Simulation summary

## BaRu2Ga5 in Immm, orthorhombic
GGA-PBEsol results
cell volume per atom: 19.2 Å³/atom